With DD-r²SCAN, we obtain for the nitrogen–carbon complex (N<sub>O</sub>–C<sub>N</sub>) in sinoite (disilicon dinitride oxide) (most stable configuration of each charge state) (remark: not checked against measurements) a trace of the relaxation volume tensor for q = +1, E<sub>F</sub> at the VBM of -3.3 Å^3 and a relaxation volume in charge state +1 with the Fermi level at the conduction band minimum of 6.9 Å^3.

With LAK on r²SCAN geometries, we obtain for an O atom (neighbours Ga at 1.85 Å (which has 4 O), Ga at 1.85 Å (5 O), Ga at 2.06 Å (4 O); 2.12 Å from the defect) at an O vacancy holding two H (charge 0; as two H on metals; the missing O was bonded to 3 Ga; nearest metals Ga at 1.6 Å, Ga at 2.0 Å, Ga at 2.1 Å, Ga at 3.0 Å and Ga at 3.6 Å) in Ga<sub>2</sub>O<sub>3</sub> in the amorphous state (remark: such values missed their lab check; a learned potential made the glass) an oxygen-17 quadrupolar coupling C_Q of 4.15 MHz and a quadrupole asymmetry parameter η of 0.41.

With PBEsol ΔSCF on r²SCAN+rVV10 geometries, we obtain for a C atom (bonded to O and Mo, and to O of the surface) of intact adsorbed Mo(CO)6 on clean MgO(100) (coverage = 0.71/nm2) (remark: not checked against measurements; a bond of the surface opens; less sure, as electrons probably drifted into a level that the hole pulls down) a core-electron binding-energy shift of C 1s relative to C bonded to O and Mo in molybdenum hexacarbonyl vapour of -1.92 eV.

With r²SCAN, we obtain for an O atom (of a hydroxyl; neighbours Ga at 2.03 Å (which has 5 O), Zn at 2.09 Å (5 O), Ga at 2.10 Å (4 O); H at 1.009 Å; 1.01 Å from the defect) at interstitial H (charge -1; as a hydroxyl; nearest metals Ga at 2.3 Å, Ga at 2.4 Å, Ga at 2.4 Å, Zn at 2.7 Å and Ga at 3.1 Å) in amorphous Ga-Zn-O with Ga:Zn = 5:1 (remark: such values missed their lab check; a learned potential made the glass; metals trap two of the electrons; includes a lasting rearrangement of the glass) an oxygen-17 quadrupolar coupling C_Q of 5.31 MHz and a quadrupole asymmetry parameter η of 0.54.

With rev-vdW-DF2, we obtain for Ru(CO)<sub>5</sub> on H-precovered Ru(0001) (7.5 H/nm²) (in-plane cell area 1.59 nm²) (remark: this method missed its lab check on clean surfaces; a ligand is bound by another atom than usual; it may split as it lands; an adsorbed state may be short-lived) a ΔΔE_ads vs. clean surface (positive = weaker binding) of 0.21 eV.

Calculations on a reconstructed hydroxylated tetragonal SrTiO<sub>3</sub>(001), SrO-terminated, with OH bridging two Sr and lattice OH, after adsorbing 5.0 HCl per nm² (surface area of 1.21 nm² per cell) with r²SCAN+rVV10 (remark: a rebuilt layer, which a real surface needn't reach; from a provisional projection) yield a mean ICOHP of the intact back bonds to Sr, Ti before the modification (surface O bonded to 1 H of the added atoms) of -2.61 eV and a mean ICOHP of the intact back bonds to Sr, Ti after the modification (surface O bonded to 1 H of the added atoms) of -1.55 eV.

With PBEsol at r²SCAN's lattice, we obtain for Al on Zr's site next to Si on Zr's site in monoclinic ZrO2 in P21/c (charge -1, C1 symmetry, local vibrational mode: the 2nd highest of 3) (remark: its lab check passed, but had no case like this) a harmonic vibrational frequency (72-site supercell, single k-point) of 854 cm-1.

With ωB97M-V/SMD//B3LYP-D4 with no outer waters and a literature proton hydration energy, we obtain for the ionization of [Sc(H<sub>3</sub>SiO<sub>4</sub>)(H<sub>2</sub>O)<sub>5</sub>]²⁺ in water to H⁺ and the conjugate base [Sc(H<sub>3</sub>SiO<sub>4</sub>)(OH)(H<sub>2</sub>O)<sub>4</sub>]⁺ (ligand, in any protonation state: silicate) (remark: this method missed its lab check; the method's mean absolute error on like measurements is 4.1 log units; a structure keeps a stray imaginary mode) an acid dissociation exponent at 25 °C of 2.0 and a standard reaction Gibbs energy at 25 °C of 11.4 kJ/mol.

Calculations on the vacancy–nitrogen complex (V<sub>O</sub>–N<sub>O</sub>) in m-hafnium(IV) oxide (at O sites with 3 Hf neighbors (average 2.08 Å) and 3 Hf neighbors (average 2.08 Å), spin moment 0 μB in the +3 charge state and 1 μB in the +2 charge state, with the +3 charge state in a metastable structure) with HISS (remark: a lower electronic state was found; one charge is never the lowest (negative U); the carrier changes its orbital on the way; one vibration describes it poorly; from an extrapolated curve; such barriers missed their lab check, and real ones can be far lower) yield a classical electron-capture energy barrier from the crossing of the configuration-coordinate curves, initial charge +3 of 0.00 eV.

With r²SCAN, we obtain for silicon-site magnesium in 3C-carborundum in F-43m (total magnetic moment 1 μB for q = -1 and 0 μB for q = -2) (remark: this method missed its lab check) a transition level ε(-1/-2) measured from the VBM of 0.96 eV and a transition level ε(-1/-2) measured down from the CBM of 0.77 eV.

Calculations on an O atom (bonded to 1 In, 1 Ga and 2 Zn; 3.46 Å from the defect) at interstitial H (charge +1; as a hydroxyl; nearest metals Ga at 2.3 Å, Zn at 2.4 Å, Zn at 2.4 Å, Ga at 2.7 Å and Ga at 3.0 Å) in In-Ga-Zn oxide (amorphous, 1:4:1 metal atomic ratio) with r²SCAN (remark: such values missed their lab check; a learned potential made the glass) yield an oxygen-17 quadrupolar coupling C_Q of 2.01 MHz and a quadrupole asymmetry parameter η of 0.85.

With r²SCAN with HSE06 band edges, we obtain for aluminum-site manganese in aluminium nitride (optimal growth conditions for doping, Mn at -0.43 eV and Al at -2.23 eV on a chemical-potential scale where the pure elements are 0) (remark: not checked against measurements) a defect formation energy at the valence band maximum (q = +2) of -1.53 eV, a defect formation energy at the valence band maximum (q = +1) of -0.34 eV, a defect formation energy at the valence band maximum (q = 0) of 1.47 eV, a defect formation energy at the valence band maximum (q = -1) of 4.16 eV, a defect formation energy at the valence band maximum (q = -2) of 10.35 eV and an energy of defect formation with the Fermi level at the gap centre of 1.36 eV.

With HSE06 (partly with r²SCAN force constants) + T-matrix and Boltzmann transport, we obtain for indium-site molybdenum in bixbyite diindium trioxide (C2-symmetric In site, q = +2, 1 unpaired electron(s), no free-carrier scattering, 1×10²⁰ cm⁻³) (remark: the same calculation in r2SCAN missed its lab check on dopants that give free carriers; the defect's scattering is probably a little low; leaves out scattering by the defect's spin or reorientation) an average phonon-defect scattering rate at 0.5 THz due to force-constant changes only of 0.029 ns⁻¹, an average phonon-defect scattering rate at 1 THz due to force-constant changes only of 0.44 ns⁻¹, an average phonon-defect scattering rate at 1.5 THz due to force-constant changes only of 2.2 ns⁻¹, an average phonon-defect scattering rate at 2 THz due to force-constant changes only of 7.9 ns⁻¹, an average phonon-defect scattering rate at 3 THz due to force-constant changes only of 73 ns⁻¹ and an average phonon-defect scattering rate at 4 THz due to force-constant changes only of 78 ns⁻¹.

Calculations on the recoil ejection of MoH from the surface of initially clean Mo(110) with 7.2 H atoms added per nm² (single trajectory, E<sub>recoil</sub> = 8.089 eV, whole-group kick of MoH (shared ligands counted) outward along the normal, 10 Mo-Mo + 1 Mo-H + 2 H-Mo anchoring bonds, Mo depth 1.11 Å below the highest atom, 0.84 nm² cell at 0 K, departing fragment = kicked atoms + attached ligands − anything broken off) with r²SCAN molecular dynamics yield a kinetic energy of the departing fragment along the surface normal at t = 13.99 fs of 6.90 eV, a kinetic energy of the departing fragment along the surface normal at t = 27.19 fs of 5.90 eV, a kinetic energy of the departing fragment along the surface normal at t = 42.59 fs of 4.62 eV, a kinetic energy of the departing fragment along the surface normal at t = 60.13 fs of 3.43 eV, a kinetic energy of the departing fragment along the surface normal at t = 82.13 fs of 2.11 eV and a kinetic energy of the departing fragment along the surface normal at t = 110.73 fs of 1.18 eV.

With r²SCAN on r²SCAN+rVV10 geometries, we obtain for a surface Ti atom (bonded to 5 O, and to F of the adsorbate; 1.5 Å below the adsorbate-free surface's top heavy atom) beside reacted HF (split into F (on Ti) and H (on O)) on hydroxylated anatase TiO<sub>2</sub>(001) slab with 4.7 terminally bound OH per nm² of surface (coverage = 0.78/nm2) (remark: the real surface's full reconstruction is left out; other products may be lower) a Bader charge on Ti in the ground state of 2.33 e and a Bader charge of Ti with the core hole (hole charge included) of 2.14 e.

With HSE06 on r²SCAN geometries, we obtain for P-site C at the 30° In-core Shockley partial in indium monophosphide in F-43m (Burgers vector 1/6⟨112⟩, line along ⟨110⟩, glide plane (111), core structure: glide set, with its core atoms paired along the line, one defect per 16.7 Å of line) (remark: the same calculation in r2SCAN missed its lab check in Si; includes the potential of a charged line, which depends on the cell) a defect–dislocation interaction energy, attraction counted as positive, Fermi energy 0.83 eV above the valence band edge of 0.72 eV and a defect–dislocation interaction energy, attraction counted as positive, Fermi energy 1.33 eV above the valence band edge of 0.04 eV.

With PBEsol ΔSCF on r²SCAN+rVV10 geometries, we obtain for an N atom (in C2H8NSi; bonded to 2 C and Si) of reacted SiH3(NMe2) (split into C2H8NSi (on O) and H (on Si)) on dried amorphous SiO2, with strained, exposed Si and 1.4 free OH per nm² (coverage 0.69 per nm²) (remark: its lab check passed, but had no case like this; one small patch, and a learned potential made the glass; the surface is metastable, as it has a lower form; other products may be lower) a binding energy E<sub>b</sub> of the nitrogen 1s level with respect to the vacuum level of the surface without adsorbates (calibrated to one measured line) of 404.45 eV.

Calculations on SiH<sub>4</sub>* → SiH<sub>3</sub>* + H* on Ir(211) with 1.6 hfac ligands per nm² preadsorbed (1.82 nm² cell, hfac: hexafluoroacetylacetonate) with harmonic transition-state theory on r²SCAN+rVV10//rev-vdW-DF2 (remark: the same calculation in rev-vdW-DF2 missed its lab check on clean surfaces' barriers; it may split as it lands; the saddle is mainly another motion than the bond's breaking; may be too fast, as any rise to the separated fragments isn't counted; a reactant or product has no intact minimum) yield a base-10 logarithm of the forward reaction rate constant in s⁻¹ at 200 °C of 10.4, a base-10 logarithm of the forward reaction rate constant in s⁻¹ at 300 °C of 10.5 and a base-10 logarithm of the forward reaction rate constant in s⁻¹ at 400 °C of 10.6.

Calculations on a Zn atom (with a share of the trapped electrons; neighbours O at 1.93, 2.03 and 2.15 Å; nearest metal In at 2.60 Å; 1.76 Å from the defect) at an O vacancy (charge 0; the missing O was bonded to 1 In and 2 Zn; nearest metals In at 1.2 Å, Zn at 1.8 Å, Zn at 1.8 Å, In at 3.4 Å and Zn at 3.5 Å) in amorphous In-Zn-O with In:Zn = 1:1 with r²SCAN (remark: such values missed their lab check; a learned potential made the glass) yield a ⁶⁷Zn quadrupole coupling constant (C_Q) of -20.2 MHz and a quadrupole asymmetry parameter η of 0.82.

Calculations on Ag on Hf's site in HfZrO4 in Cmmm with r²SCAN with HSE06 band edges (remark: such peaks were too low in GaN) yield an emission peak energy for radiative electron capture in charge state -2 of 1.63 eV.

With HSE06 on r²SCAN geometries, we obtain for Mo-substituted ZnO (P63mc, Zn-site dopant fraction 6.25%, dopant concentration 2.6×10²¹ cm⁻³) (supercell with periodic neutral dopants, lattice constants from r2SCAN for the undoped host, m site, no spin-orbit) (remark: not checked against measurements; another form is close in energy, and other methods may prefer it) a band centre of the majority-spin Mo d states in the conduction band above the VBM of 5.03 eV, a bottom edge of the Mo d level (majority spin) in the CB relative to the VBM of 4.67 eV, a top of the Mo d level in the majority-spin channel of the conduction band above the valence band maximum of 5.31 eV, a majority-spin CB Mo d level occupation of 0.0 % and a Mo contribution to the Mo d level in the conduction band, majority-spin channel of 55 %.

With LAK on r²SCAN geometries, we obtain for an O atom (bonded to 3 In and 1 Ga; 3.93 Å from the defect) at an O vacancy (charge 0; the missing O was bonded to 3 In; nearest metals In at 1.7 Å, In at 2.0 Å, In at 2.2 Å, In at 3.2 Å and In at 3.3 Å) in amorphous In-Ga-O with In:Ga = 2:1 (remark: such values missed their lab check; a learned potential made the glass) an oxygen-17 quadrupolar coupling C_Q of -3.02 MHz.

With ωB97M-V/SMD//B3LYP-D4, we obtain for Si–N bond cleavage in SiF<sub>3</sub>-NHSi(CH<sub>3</sub>)<sub>3</sub> (a cluster model of SiCN) by H<sub>3</sub>PO<sub>4</sub> in aqueous solution (with 3 extra explicit water molecules and 1 M etchant, via an associative route) (remark: this method missed its lab check; no saddle was found, so a constrained structure stands in for it) an electronic energy of TS5 (Si–N bond cleavage) relative to the separated reactants of -45.9 kJ/mol.

Calculations on vacancy-compensated Sr-doped Hf<sub>0.5</sub>Zr<sub>0.5</sub>O<sub>2</sub> in the antipolar Pbca structure, 3.12% Sr on cation sites, 1.56% V_O on O sites (-1% biaxial strain relative to the polar phase's (001) plane, lowest-energy orientation for this phase, one Zr<sub>16</sub>Hf<sub>15</sub>SrO<sub>63</sub> SQS cell) with PBEsol (remark: not checked against measurements) yield a shortest edge length of the pseudo-cubic unit cell of 4.990 Å, a pseudocubic lattice parameter b<sub>pc</sub>, with a<sub>pc</sub> ≤ b<sub>pc</sub> ≤ c<sub>pc</sub> of 5.111 Å and a largest of the three pseudocubic cell lengths of 5.200 Å.